Simulation summary

| Crystal | Symmetry | System | Theory | Remark | Result | experiment |
|---|---|---|---|---|---|---|
| perovskite cell of 8 SrTiO3 units with co-substitution of 2 Sr by Ba and 2 Ti by Zr | - | monoclinic Cc, single special quasirandom structure at zero stress, pseudocubic axes a ≤ b ≤ c | r²SCAN+rVV10 | not checked against measurements | lattice constant a 3.974 Å; lattice constant b 3.974 Å; lattice constant c 4.001 Å; volume per formula unit 63.20 Å³; mean bond angle at the anions that join octahedra 167.6 degrees; largest deviation of a cell angle from 90° 0.2 degrees | - |
| rutile TiO2 codoped with 2 Y_Ti and 1 W_Ti per 16 f.u. | - | lowest-energy configuration in the search, zero-stress geometry, symmetry P1, a ≤ b along the parent rutile axes | r²SCAN+rVV10 | not checked against measurements; the rutile cell can't hold a distortion that may lower it | lattice constant a 4.627 Å; lattice constant b 4.654 Å; lattice constant c 3.041 Å; volume per formula unit 32.74 Å³; largest deviation of a cell angle from 90° 0.9 degrees | - |
| rock salt ZnO with La on 4.17% of the cation sites and compensating vacancies on 2.08% of the cation sites | - | stress-free, one quasi-random Zn45La2O48 cell | r2SCAN | not checked against measurements | lattice constant a 4.323 Å | - |
| polar orthorhombic HfO2 (space group Pca2_1) with 3.12% of the cations replaced by La and 3.12% by P | - | stress-free, Hf30LaPO64 SQS supercell, one configuration | LDA | not checked against measurements | lattice constant a 5.199 Å; lattice constant b 4.991 Å; lattice constant c 5.035 Å | - |
| rock salt Al0.75Sc0.25N with Ca on 2.08% of the cation sites and Si on 2.08% of the cation sites | - | stress-free, one quasi-random Al34Sc12SiCaN48 cell | r2SCAN | not checked against measurements | lattice constant a 4.191 Å | - |
| anatase TiO2 with 1 P for Ti and 1 N for O in 16 formula units | - | lowest arrangement found, stress-free, space group P1, the ideal anatase cell's axes a ≤ b | r²SCAN+rVV10 | not checked against measurements | lattice constant a 3.738 Å; lattice constant b 3.799 Å; lattice constant c 9.613 Å; volume per formula unit 34.12 Å³; largest deviation of a cell angle from 90° 0.2 degrees | - |
| layered hexagonal (held flat) GaN with Mg on 12.5% of the cation sites and Sn on 12.5% of the cation sites | - | stress-free, one quasi-random Ga36Mg6Sn6N48 cell | r²SCAN+rVV10 | not checked against measurements | lattice constant a 3.380 Å; lattice constant c 4.669 Å | - |
| B3-type ZnO with cation-site occupancies of 8.33% Na and 8.33% Sc | - | stress-free, Zn40Na4Sc4O48 SQS supercell, one configuration | r²SCAN+rVV10 | not checked against measurements | lattice constant a 4.593 Å | - |
| Be | No. 194 | - | RPBE | - | lattice constant a 2.283 Å; lattice constant c 3.594 Å | - |
| CaO:Zn (rock salt, 4 Zn_Ca in 16 f.u.) | - | single SQS, zero stress, space group Cm, pseudocubic a ≤ b ≤ c | LDA | not checked against measurements; functionals give different space groups | lattice constant a 4.574 Å; lattice constant b 4.574 Å; lattice constant c 4.630 Å; volume per formula unit 24.22 Å³; largest deviation of a cell angle from 90° 0.1 degrees | - |
| perovskite KTaO3 with 6 Nb for Ta in 8 formula units | - | one quasi-random cell, stress-free, space group Cm, pseudocubic axes a ≤ b ≤ c | r²SCAN+rVV10 | not checked against measurements; one mode may be slightly unstable | lattice constant a 3.996 Å; lattice constant b 3.996 Å; lattice constant c 4.004 Å; volume per formula unit 63.96 Å³; mean bond angle at the anions that join octahedra 173.2 degrees; largest deviation of a cell angle from 90° 0.1 degrees | - |
| BAs | F-43m | under a constant hydrostatic pressure of 4 GPa | RPBE | - | lattice constant a 4.791 Å | BAs (F-43m) at ambient pressure: a = 4.777 Å |
| Be1 Cu1 | No. 221 | - | r2SCAN | - | lattice constant a 2.672 Å | a = 2.7 Å (γ, CsCl type, equilibrium precipitate in Cu-Be alloy) |
| polar orthorhombic ZrO2 (space group Pca2_1) with 6.25% of the cations replaced by Zn and 6.25% by W | - | stress-free, Zr28Zn2W2O64 SQS supercell, one configuration | r2SCAN | not checked against measurements | lattice constant a 5.284 Å; lattice constant b 5.049 Å; lattice constant c 5.084 Å | - |
| perovskite-structured KNbO3 | - | (111) film, +2% equibiaxial in-plane strain, Cm phase, pseudocubic axes labelled so that a ≤ b ≤ c | LDA | not checked against measurements | lattice constant a 4.000 Å; lattice constant b 4.000 Å; lattice constant c 4.000 Å; volume per formula unit 63.95 Å³; mean bond angle at the anions that join octahedra 171.9 degrees; largest deviation of a cell angle from 90° 1.3 degrees | - |
| B3 (zinc blende) Zn0.67Mg0.33O with 8.33% of the anion sites substituted by S | - | stress-free, Zn32Mg16O44S4 SQS supercell, one configuration | LDA | not checked against measurements | lattice constant a 4.561 Å | - |
| layered hexagonal (held flat) GaN with Zn on 8.33% of the cation sites and Ti on 8.33% of the cation sites | - | clamped to the wurtzite phase's (0001) plane at +2% biaxial strain, one quasi-random Ga40Zn4Ti4N48 cell | LDA | not checked against measurements | lattice constant a 3.233 Å; lattice constant c 4.764 Å | - |
| rock salt AlN with Be on 4.17% of the cation sites and Si on 4.17% of the cation sites | - | stress-free, one quasi-random Al44Be2Si2N48 cell | r2SCAN | not checked against measurements | lattice constant a 4.026 Å | - |
| Sc/Cl co-substituted rutile TiO2 (1 Ti-site Sc and 1 O-site Cl per 16 f.u.) | - | lowest-energy configuration found, relaxed to zero stress, space group Cm, parent rutile axes with a ≤ b | PBEsol | not checked against measurements; the rutile cell can't hold a distortion that may lower it | lattice constant a 4.658 Å; lattice constant b 4.658 Å; lattice constant c 2.971 Å; volume per formula unit 32.20 Å³; largest deviation of a cell angle from 90° 2.4 degrees | - |
| Si-doped layered hexagonal AlN with charge-compensating cation vacancies (Si on 6.25%, vacancies on 2.08% of cation sites), layers held flat | - | on a wurtzite-phase (0001) template at +1% epitaxial strain, single quasirandom Al44Si3N48 supercell | r²SCAN+rVV10 | not checked against measurements | lattice constant a 3.126 Å; lattice constant c 4.359 Å | - |
| planar-constrained layered-hexagonal Zn0.67Mg0.33O:Se (Se on 2.08% of anion sites) | - | stress-free, Zn32Mg16O47Se SQS supercell, one configuration | r2SCAN | not checked against measurements | lattice constant a 3.457 Å; lattice constant c 4.412 Å | - |
| RP-phase Ba5Sn4O13 | - | I4/mmm symmetry, relaxed to zero stress, a ≤ b along the ideal RP parent axes | r²SCAN+rVV10 | - | lattice constant a 4.129 Å; lattice constant b 4.129 Å; lattice constant c 37.989 Å; volume per formula unit 323.76 Å³ | - |
| AlN in the flat-layer P6_3/mmc-type hexagonal structure (planarity imposed), with Ca on 8.33% and Hf on 8.33% of cation sites | - | on a wurtzite-phase (0001) template at +3% epitaxial strain, single quasirandom Al40Ca4Hf4N48 supercell | LDA | not checked against measurements | lattice constant a 3.281 Å; lattice constant c 4.339 Å | - |
| AlN in the flat-layer P6_3/mmc-type hexagonal structure (planarity imposed), with Ca on 8.33% and Ti on 8.33% of cation sites | - | on a wurtzite-phase (0001) template at -3% epitaxial strain, single quasirandom Al40Ca4Ti4N48 supercell | LDA | not checked against measurements | lattice constant a 3.067 Å; lattice constant c 4.598 Å | - |
| 16-formula-unit rock-salt MgO supercell with 2 Al_Mg and 2 N_O | - | lowest arrangement found, stress-free, space group Fmmm, pseudocubic axes a ≤ b ≤ c | PBEsol | not checked against measurements | lattice constant a 4.198 Å; lattice constant b 4.198 Å; lattice constant c 4.199 Å; volume per formula unit 18.50 Å³; largest deviation of a cell angle from 90° 0.2 degrees | - |
| GaN in the flat-layer P6_3/mmc-type hexagonal structure (planarity imposed), with Zn on 12.5% and Sn on 12.5% of cation sites | - | stress-free, Ga36Zn6Sn6N48 SQS supercell, one configuration | r2SCAN | not checked against measurements | lattice constant a 3.352 Å; lattice constant c 4.819 Å | - |
| Ga1 S1 | No. 194 | β-GaS type | optB88-vdW | - | lattice constant a 3.631 Å; lattice constant c 15.621 Å | - |
| vacancy-compensated Hf-doped rocksalt ZnO (Hf on 4.17% and vacancies on 4.17% of all cation sites) | - | stress-free, Zn44Hf2O48 SQS supercell, one configuration | r2SCAN | not checked against measurements | lattice constant a 4.276 Å | - |
| rock salt Al0.75Sc0.25N with Zn on 4.17% of the cation sites and Hf on 4.17% of the cation sites | - | stress-free, one quasi-random Al32Sc12Hf2Zn2N48 cell | LDA | not checked against measurements | lattice constant a 4.173 Å | - |
| SrO:Ba (rock salt, 4 Ba_Sr in 16 f.u.) | - | one special quasirandom structure, stress-free, space group P1, pseudo-cubic axes ordered a ≤ b ≤ c | PBEsol | not checked against measurements | lattice constant a 5.221 Å; lattice constant b 5.222 Å; lattice constant c 5.225 Å; volume per formula unit 35.61 Å³; largest deviation of a cell angle from 90° 0.2 degrees | - |
| GaN in the flat-layer P6_3/mmc-type hexagonal structure (planarity imposed), with Mg on 25% and W on 8.33% of cation sites | - | stress-free, Ga32Mg12W4N48 SQS supercell, one configuration | PBEsol | not checked against measurements | lattice constant a 3.408 Å; lattice constant c 4.572 Å | - |
| N3 Nb4 | No. 139 | - | r2SCAN | - | lattice constant a 4.394 Å; lattice constant c 8.611 Å | a = 4.385, c = 4.31 Å (γ, tetragonal distorted B1, N-poor boundary, nominal formula) |